Computed values

[r²SCAN] HfVCr (Imma): absorption of a small sphere in water (400 to 700 nm) = 12 μm²/μm³, absorption of a small sphere in water (700 to 1350 nm) = 3.3 μm²/μm³
[r²SCAN] CaPd4In2Al (R-3m): absorption of a small sphere in water (400 to 700 nm) = 32 μm²/μm³, absorption of a small sphere in water (700 to 1350 nm) = 4.2 μm²/μm³
[r²SCAN] La5CoZn2 (Pbam): absorption of a small sphere in water (400 to 700 nm) = 18 μm²/μm³, absorption of a small sphere in water (700 to 1350 nm) = 4.6 μm²/μm³
[r²SCAN] Pd8Ga2Al (No. 12): absorption of a small sphere in water (400 to 700 nm) = 20 μm²/μm³, absorption of a small sphere in water (700 to 1350 nm) = 5.3 μm²/μm³
[r²SCAN] Ce6Mg23As (No. 225): absorption of a small sphere in water (400 to 700 nm) = 18 μm²/μm³, absorption of a small sphere in water (700 to 1350 nm) = 4.3 μm²/μm³
[r²SCAN] Pd4Pt5Zn (No. 123): absorption of a small sphere in water (400 to 700 nm) = 13 μm²/μm³, absorption of a small sphere in water (700 to 1350 nm) = 2.5 μm²/μm³
[r²SCAN] La6Zn7 (No. 166): absorption of a small sphere in water (400 to 700 nm) = 15 μm²/μm³, absorption of a small sphere in water (700 to 1350 nm) = 3.2 μm²/μm³
[r²SCAN] Ba3Hg10In (No. 71): absorption of a small sphere in water (400 to 700 nm) = 19 μm²/μm³, absorption of a small sphere in water (700 to 1350 nm) = 4.6 μm²/μm³
[r²SCAN] ordered YPd2Ga0.5Al1.5 (No. 115): absorption of a small sphere in water (400 to 700 nm) = 34 μm²/μm³, absorption of a small sphere in water (700 to 1350 nm) = 4.5 μm²/μm³
[r²SCAN] Sc4RhCu2Al (No. 166): absorption of a small sphere in water (400 to 700 nm) = 20 μm²/μm³, absorption of a small sphere in water (700 to 1350 nm) = 7.3 μm²/μm³
[r²SCAN] Nb4SnB3 (No. 194): absorption of a small sphere in water (400 to 700 nm) = 10 μm²/μm³, absorption of a small sphere in water (700 to 1350 nm) = 5.1 μm²/μm³
[r²SCAN] Ag6Al (C2/m): absorption of a small sphere in water (400 to 700 nm) = 32 μm²/μm³, absorption of a small sphere in water (700 to 1350 nm) = 0.95 μm²/μm³